Pd8Zn2As (Immm), (001) surface, 19.7 Å film | SG4 | electronic density of states near the Fermi level (within about 0.2 eV) 0.478 states/eV per atom
BaSr3Cu2 (C2/m), (110) surface, 8.3 Å film | DFT-r2SCAN | electronic density of states near the Fermi level (within about 0.2 eV) 0.881 states/eV per atom
Mo4W2Ta2Ti (C2/m), (100) surface plane, d_slab = 12.8 Å | DFT-r2SCAN | electronic density of states near the Fermi level (within about 0.2 eV) 0.714 states/eV per atom
InNiMg (Pnma), (100) surface plane, d_slab = 4.3 Å | DFT-PBEsol (remark: doubtful) | electronic density of states near the Fermi level (within about 0.2 eV) 0.784 states/eV per atom